First-principles data

Task: estimate the transition-state theory on PBE0-D3(BJ) result for the gas-phase reaction SbH3 + HF → SbH2F + H2 (remark: not checked against measurements; the barrier from the reactants' complex may be much higher).
Answer: log10 of the pseudo-first-order rate constant in s⁻¹ at 100 Pa of co-reactant and 200 °C -11.3, log10 of the pseudo-first-order rate constant in s⁻¹ at 100 Pa of co-reactant and 300 °C -8.6 and log10 of the pseudo-first-order rate constant in s⁻¹ at 100 Pa of co-reactant and 400 °C -6.7

Task: estimate the transition-state theory on r2SCAN-D4//PBE0-D3(BJ) result for the gas-phase reaction ZrCp2Cl2 + HF → ZrCpFCl2 + CpH (remark: not checked against measurements; the barrier from the reactants' complex may be much higher).
Answer: log10 of the pseudo-first-order rate constant in s⁻¹ at 100 Pa of co-reactant and 200 °C -4.6, log10 of the pseudo-first-order rate constant in s⁻¹ at 100 Pa of co-reactant and 300 °C -3.3 and log10 of the pseudo-first-order rate constant in s⁻¹ at 100 Pa of co-reactant and 400 °C -2.5

Task: estimate the transition-state theory on ωB97M(2)//PBE0-D3(BJ) result for the gas-phase reaction TiCp(OMe)3 + H2 → TiH(OMe)3 + CpH (remark: not checked against measurements).
Answer: log10 of the pseudo-first-order rate constant in s⁻¹ at 100 Pa of co-reactant and 200 °C -18.7, log10 of the pseudo-first-order rate constant in s⁻¹ at 100 Pa of co-reactant and 300 °C -14.7 and log10 of the pseudo-first-order rate constant in s⁻¹ at 100 Pa of co-reactant and 400 °C -11.9

Q: What does transition-state theory on r2SCAN-D4//PBE0-D3(BJ) give for the gas-phase reaction GeH4 + H2S → GeH3(SH) + H2 (remark: not checked against measurements; the barrier from the reactants' complex may be much higher)?
A: The log10 of the pseudo-first-order rate constant in s⁻¹ at 100 Pa of co-reactant and 200 °C is -18.2, the log10 of the pseudo-first-order rate constant in s⁻¹ at 100 Pa of co-reactant and 300 °C is -14.2 and the log10 of the pseudo-first-order rate constant in s⁻¹ at 100 Pa of co-reactant and 400 °C is -11.4.

Task: estimate the transition-state theory on ωB97M-V//PBE0-D3(BJ) result for the gas-phase reaction Ge(OMe)4 + HF → GeF(OMe)3 + MeOH (remark: not checked against measurements; the barrier from the reactants' complex may be much higher).
Answer: log10 of the pseudo-first-order rate constant in s⁻¹ at 100 Pa of co-reactant and 200 °C 0.0, log10 of the pseudo-first-order rate constant in s⁻¹ at 100 Pa of co-reactant and 300 °C 0.5 and log10 of the pseudo-first-order rate constant in s⁻¹ at 100 Pa of co-reactant and 400 °C 0.8

Task: estimate the transition-state theory on CCSD(T)//ωB97M-V result for the gas-phase reaction Ge(acac)2 + H2O → Ge(OH)(acac) + Hacac (acac: acetylacetonato) (remark: not checked against measurements; the barrier from the reactants' complex may be much higher).
Answer: log10 of the pseudo-first-order rate constant in s⁻¹ at 100 Pa of co-reactant and 200 °C -1.9, log10 of the pseudo-first-order rate constant in s⁻¹ at 100 Pa of co-reactant and 300 °C -1.1 and log10 of the pseudo-first-order rate constant in s⁻¹ at 100 Pa of co-reactant and 400 °C -0.5

Q: What does transition-state theory on PBE0-D3(BJ) give for the gas-phase reaction Ir(C5Me5)(CO)2 + NH3 → Ir(NH2)(CO)2 + C5Me5H (remark: not checked against measurements; the saddle lies below the separated products; the barrier from the reactants' complex may be much higher)?
A: The log10 of the pseudo-first-order rate constant in s⁻¹ at 100 Pa of co-reactant and 200 °C is -13.0, the log10 of the pseudo-first-order rate constant in s⁻¹ at 100 Pa of co-reactant and 300 °C is -10.4 and the log10 of the pseudo-first-order rate constant in s⁻¹ at 100 Pa of co-reactant and 400 °C is -8.6.

Task: estimate the transition-state theory on ωB97M-V//PBE0-D3(BJ) result for the gas-phase reaction Mn(MeCp)(CO)3 + H2O → Mn(OH)(CO)3 + MeCpH (remark: not checked against measurements; the saddle lies below the separated products; the barrier from the reactants' complex may be much higher).
Answer: log10 of the pseudo-first-order rate constant in s⁻¹ at 100 Pa of co-reactant and 200 °C -19.5, log10 of the pseudo-first-order rate constant in s⁻¹ at 100 Pa of co-reactant and 300 °C -15.7 and log10 of the pseudo-first-order rate constant in s⁻¹ at 100 Pa of co-reactant and 400 °C -12.9

Q: What does transition-state theory on r2SCAN-D4//PBE0-D3(BJ) give for the gas-phase reaction CdMe2 + NH3 → CdMe(NH2) + CH4 (remark: not checked against measurements; a structure keeps a stray imaginary mode; the barrier from the reactants' complex may be much higher)?
A: The log10 of the pseudo-first-order rate constant in s⁻¹ at 100 Pa of co-reactant and 200 °C is -8.0, the log10 of the pseudo-first-order rate constant in s⁻¹ at 100 Pa of co-reactant and 300 °C is -5.9 and the log10 of the pseudo-first-order rate constant in s⁻¹ at 100 Pa of co-reactant and 400 °C is -4.4.

Q: What does transition-state theory on r2SCAN-D4//ωB97M-V give for the gas-phase reaction InBr3 + HF → InFBr2 + HBr (remark: not checked against measurements; the saddle lies below the separated products; a lower saddle may have been missed; the barrier from the reactants' complex may be much higher)?
A: The log10 of the pseudo-first-order rate constant in s⁻¹ at 100 Pa of co-reactant and 200 °C is 0.2, the log10 of the pseudo-first-order rate constant in s⁻¹ at 100 Pa of co-reactant and 300 °C is 1.5 and the log10 of the pseudo-first-order rate constant in s⁻¹ at 100 Pa of co-reactant and 400 °C is 2.1.

Q: What does transition-state theory on PBE0-D3(BJ)//ωB97M-V give for the gas-phase reaction NbH5 + NH3 → NbH4(NH2) + H2 (remark: not checked against measurements; the reactants first form a complex; the barrier from the reactants' complex may be much higher; at the collision or kT/h limit)?
A: The log10 of the pseudo-first-order rate constant in s⁻¹ at 100 Pa of co-reactant and 200 °C is 7.0, the log10 of the pseudo-first-order rate constant in s⁻¹ at 100 Pa of co-reactant and 300 °C is 7.0 and the log10 of the pseudo-first-order rate constant in s⁻¹ at 100 Pa of co-reactant and 400 °C is 6.9.

Q: What does transition-state theory on ωB97M-V//PBE0-D3(BJ) give for the gas-phase reaction Zn(NEt2)2 + NH3 → Zn(NH2)(NEt2) + HNEt2 (remark: not checked against measurements; the barrier from the reactants' complex may be much higher)?
A: The log10 of the pseudo-first-order rate constant in s⁻¹ at 100 Pa of co-reactant and 200 °C is 0.8, the log10 of the pseudo-first-order rate constant in s⁻¹ at 100 Pa of co-reactant and 300 °C is 1.0 and the log10 of the pseudo-first-order rate constant in s⁻¹ at 100 Pa of co-reactant and 400 °C is 1.3.

Task: estimate the transition-state theory on ωB97M(2)//PBE0-D3(BJ) result for the gas-phase reaction SiH3(NMe2) + HF → SiH3F + HNMe2 (remark: not checked against measurements; the barrier from the reactants' complex may be much higher).
Answer: log10 of the pseudo-first-order rate constant in s⁻¹ at 100 Pa of co-reactant and 200 °C 1.3, log10 of the pseudo-first-order rate constant in s⁻¹ at 100 Pa of co-reactant and 300 °C 1.4 and log10 of the pseudo-first-order rate constant in s⁻¹ at 100 Pa of co-reactant and 400 °C 1.5

Task: estimate the transition-state theory on CCSD(T)//PBE0-D3(BJ) result for the gas-phase reaction TiCp2Me2 + H2O → TiCp2Me(OH) + CH4 (remark: not checked against measurements; the barrier from the reactants' complex may be much higher).
Answer: log10 of the pseudo-first-order rate constant in s⁻¹ at 100 Pa of co-reactant and 200 °C -7.3, log10 of the pseudo-first-order rate constant in s⁻¹ at 100 Pa of co-reactant and 300 °C -5.8 and log10 of the pseudo-first-order rate constant in s⁻¹ at 100 Pa of co-reactant and 400 °C -4.6

Task: estimate the transition-state theory on r2SCAN-D4//PBE0-D3(BJ) result for the gas-phase reaction TiCp(OMe)3 + NH3 → Ti(NH2)(OMe)3 + CpH (remark: not checked against measurements; the barrier from the reactants' complex may be much higher).
Answer: log10 of the pseudo-first-order rate constant in s⁻¹ at 100 Pa of co-reactant and 200 °C -8.7, log10 of the pseudo-first-order rate constant in s⁻¹ at 100 Pa of co-reactant and 300 °C -6.7 and log10 of the pseudo-first-order rate constant in s⁻¹ at 100 Pa of co-reactant and 400 °C -5.3

Task: estimate the transition-state theory on ωB97M(2)//PBE0-D3(BJ) result for the gas-phase reaction SiH3(NSi2H6) + H2O → SiH3(OH) + disilazane (NSi2H6: disilylamido) (remark: not checked against measurements; the barrier from the reactants' complex may be much higher).
Answer: log10 of the pseudo-first-order rate constant in s⁻¹ at 100 Pa of co-reactant and 200 °C -10.1, log10 of the pseudo-first-order rate constant in s⁻¹ at 100 Pa of co-reactant and 300 °C -7.9 and log10 of the pseudo-first-order rate constant in s⁻¹ at 100 Pa of co-reactant and 400 °C -6.3

Q: What does transition-state theory on CCSD(T)//ωB97M-V give for the gas-phase reaction Se(NMe2)2 + H2O → Se(NMe2)(OH) + HNMe2 (remark: not checked against measurements; the barrier from the reactants' complex may be much higher)?
A: The log10 of the pseudo-first-order rate constant in s⁻¹ at 100 Pa of co-reactant and 200 °C is -13.5, the log10 of the pseudo-first-order rate constant in s⁻¹ at 100 Pa of co-reactant and 300 °C is -10.6 and the log10 of the pseudo-first-order rate constant in s⁻¹ at 100 Pa of co-reactant and 400 °C is -8.6.

Q: What does transition-state theory on r2SCAN-D4//PBE0-D3(BJ) give for the gas-phase reaction La(NEtMe)3 + NH3 → La(NH2)(NEtMe)2 + HNEtMe (remark: not checked against measurements; the saddle lies below the separated products; the reactants first form a complex; the barrier from the reactants' complex may be much higher)?
A: The log10 of the pseudo-first-order rate constant in s⁻¹ at 100 Pa of co-reactant and 200 °C is 6.7, the log10 of the pseudo-first-order rate constant in s⁻¹ at 100 Pa of co-reactant and 300 °C is 6.0 and the log10 of the pseudo-first-order rate constant in s⁻¹ at 100 Pa of co-reactant and 400 °C is 5.5.

Q: What does transition-state theory on r2SCAN-D4//PBE0-D3(BJ) give for the gas-phase reaction Zn(OtBu)2 + NH3 → Zn(NH2)(OtBu) + tBuOH (remark: not checked against measurements; the saddle lies below the separated products; the reactants first form a complex; the barrier from the reactants' complex may be much higher)?
A: The log10 of the pseudo-first-order rate constant in s⁻¹ at 100 Pa of co-reactant and 200 °C is 2.7, the log10 of the pseudo-first-order rate constant in s⁻¹ at 100 Pa of co-reactant and 300 °C is 2.6 and the log10 of the pseudo-first-order rate constant in s⁻¹ at 100 Pa of co-reactant and 400 °C is 2.5.

Task: estimate the transition-state theory on r2SCAN-D4//PBE0-D3(BJ) result for the gas-phase reaction Pt(MeCp)Me3 + HF → Pt(MeCp)Me2F + CH4 (remark: not checked against measurements; the barrier from the reactants' complex may be much higher).
Answer: log10 of the pseudo-first-order rate constant in s⁻¹ at 100 Pa of co-reactant and 200 °C -9.7, log10 of the pseudo-first-order rate constant in s⁻¹ at 100 Pa of co-reactant and 300 °C -7.5 and log10 of the pseudo-first-order rate constant in s⁻¹ at 100 Pa of co-reactant and 400 °C -6.0

Task: estimate the transition-state theory on CCSD(T)//PBE0-D3(BJ) result for the gas-phase reaction MoCp(allyl)(CO)2 + H2 → Mo(allyl)H(CO)2 + CpH (remark: not checked against measurements; the saddle lies below the separated products; oxidative addition wasn't searched).
Answer: log10 of the pseudo-first-order rate constant in s⁻¹ at 100 Pa of co-reactant and 200 °C -22.7, log10 of the pseudo-first-order rate constant in s⁻¹ at 100 Pa of co-reactant and 300 °C -17.9 and log10 of the pseudo-first-order rate constant in s⁻¹ at 100 Pa of co-reactant and 400 °C -14.6

Task: estimate the transition-state theory on CCSD(T)//PBE0-D3(BJ) result for the gas-phase reaction SiHMe3 + HF → SiHMe2F + CH4 (remark: not checked against measurements; the barrier from the reactants' complex may be much higher).
Answer: log10 of the pseudo-first-order rate constant in s⁻¹ at 100 Pa of co-reactant and 200 °C -14.6, log10 of the pseudo-first-order rate constant in s⁻¹ at 100 Pa of co-reactant and 300 °C -11.5 and log10 of the pseudo-first-order rate constant in s⁻¹ at 100 Pa of co-reactant and 400 °C -9.3

Task: estimate the transition-state theory on ωB97M-V//PBE0-D3(BJ) result for the gas-phase reaction SiMe3(NEt2) + HF → SiMe3F + HNEt2 (remark: not checked against measurements; the barrier from the reactants' complex may be much higher).
Answer: log10 of the pseudo-first-order rate constant in s⁻¹ at 100 Pa of co-reactant and 200 °C 0.5, log10 of the pseudo-first-order rate constant in s⁻¹ at 100 Pa of co-reactant and 300 °C 0.8 and log10 of the pseudo-first-order rate constant in s⁻¹ at 100 Pa of co-reactant and 400 °C 0.9

Q: What does transition-state theory on CCSD(T)//PBE0-D3(BJ) give for the gas-phase reaction SiMe(NMe2)3 + NH3 → SiMe(NH2)(NMe2)2 + HNMe2 (remark: not checked against measurements; the barrier from the reactants' complex may be much higher)?
A: The log10 of the pseudo-first-order rate constant in s⁻¹ at 100 Pa of co-reactant and 200 °C is -15.5, the log10 of the pseudo-first-order rate constant in s⁻¹ at 100 Pa of co-reactant and 300 °C is -12.4 and the log10 of the pseudo-first-order rate constant in s⁻¹ at 100 Pa of co-reactant and 400 °C is -10.3.

Q: What does transition-state theory on PBE0-D3(BJ) give for the gas-phase reaction ZnH2 + H2O → ZnH(OH) + H2 (remark: not checked against measurements; the barrier from the reactants' complex may be much higher)?
A: The log10 of the pseudo-first-order rate constant in s⁻¹ at 100 Pa of co-reactant and 200 °C is -2.7, the log10 of the pseudo-first-order rate constant in s⁻¹ at 100 Pa of co-reactant and 300 °C is -1.5 and the log10 of the pseudo-first-order rate constant in s⁻¹ at 100 Pa of co-reactant and 400 °C is -0.6.

Task: estimate the transition-state theory on CCSD(T)//PBE0-D3(BJ) result for the gas-phase reaction MoO2Br2 + NH3 → MoO2Br(NH2) + HBr (remark: not checked against measurements; the barrier from the reactants' complex may be much higher).
Answer: log10 of the pseudo-first-order rate constant in s⁻¹ at 100 Pa of co-reactant and 200 °C -6.0, log10 of the pseudo-first-order rate constant in s⁻¹ at 100 Pa of co-reactant and 300 °C -4.4 and log10 of the pseudo-first-order rate constant in s⁻¹ at 100 Pa of co-reactant and 400 °C -3.3

Task: estimate the transition-state theory on ωB97M-V//PBE0-D3(BJ) result for the gas-phase reaction SnBr4 + HF → SnFBr3 + HBr (remark: not checked against measurements; the barrier from the reactants' complex may be much higher).
Answer: log10 of the pseudo-first-order rate constant in s⁻¹ at 100 Pa of co-reactant and 200 °C -4.8, log10 of the pseudo-first-order rate constant in s⁻¹ at 100 Pa of co-reactant and 300 °C -3.3 and log10 of the pseudo-first-order rate constant in s⁻¹ at 100 Pa of co-reactant and 400 °C -2.3

Q: What does transition-state theory on ωB97M-V//PBE0-D3(BJ) give for the gas-phase reaction As(NMe2)3 + H2O → As(NMe2)2(OH) + HNMe2 (remark: not checked against measurements; the barrier from the reactants' complex may be much higher)?
A: The log10 of the pseudo-first-order rate constant in s⁻¹ at 100 Pa of co-reactant and 200 °C is -6.2, the log10 of the pseudo-first-order rate constant in s⁻¹ at 100 Pa of co-reactant and 300 °C is -4.7 and the log10 of the pseudo-first-order rate constant in s⁻¹ at 100 Pa of co-reactant and 400 °C is -3.6.

Task: estimate the transition-state theory on PBE0-D3(BJ) result for the gas-phase reaction WF6 + H2O → WF5(OH) + HF (remark: not checked against measurements; the barrier from the reactants' complex may be much higher).
Answer: log10 of the pseudo-first-order rate constant in s⁻¹ at 100 Pa of co-reactant and 200 °C -5.0, log10 of the pseudo-first-order rate constant in s⁻¹ at 100 Pa of co-reactant and 300 °C -3.6 and log10 of the pseudo-first-order rate constant in s⁻¹ at 100 Pa of co-reactant and 400 °C -2.7

Q: What does transition-state theory on ωB97M-V//PBE0-D3(BJ) give for the gas-phase reaction Hf(OtBu)4 + HF → HfF(OtBu)3 + tBuOH (remark: not checked against measurements; the saddle lies below the separated products; the reactants first form a complex; the barrier from the reactants' complex may be much higher)?
A: The log10 of the pseudo-first-order rate constant in s⁻¹ at 100 Pa of co-reactant and 200 °C is 5.9, the log10 of the pseudo-first-order rate constant in s⁻¹ at 100 Pa of co-reactant and 300 °C is 5.0 and the log10 of the pseudo-first-order rate constant in s⁻¹ at 100 Pa of co-reactant and 400 °C is 4.4.

Q: What does transition-state theory on ωB97M-V//PBE0-D3(BJ) give for the gas-phase reaction SbH3 + NH3 → SbH2(NH2) + H2 (remark: not checked against measurements; the barrier from the reactants' complex may be much higher)?
A: The log10 of the pseudo-first-order rate constant in s⁻¹ at 100 Pa of co-reactant and 200 °C is -17.5, the log10 of the pseudo-first-order rate constant in s⁻¹ at 100 Pa of co-reactant and 300 °C is -13.8 and the log10 of the pseudo-first-order rate constant in s⁻¹ at 100 Pa of co-reactant and 400 °C is -11.2.

Task: estimate the transition-state theory on ωB97M(2)//PBE0-D3(BJ) result for the gas-phase reaction TeEt2 + HF → TeEtF + C2H6 (remark: not checked against measurements; the barrier from the reactants' complex may be much higher).
Answer: log10 of the pseudo-first-order rate constant in s⁻¹ at 100 Pa of co-reactant and 200 °C -21.2, log10 of the pseudo-first-order rate constant in s⁻¹ at 100 Pa of co-reactant and 300 °C -16.9 and log10 of the pseudo-first-order rate constant in s⁻¹ at 100 Pa of co-reactant and 400 °C -13.9